At the r2SCAN+rVV10 level, R-3m CaGa2As2(11-20) on Pbcn CaB2O4(101) shows a work of separation (WoS) of 0.635 J/m2, a shortest film–substrate distance of 2.23 Å and an interface dipole potential step ΔV of 0.0143 eV.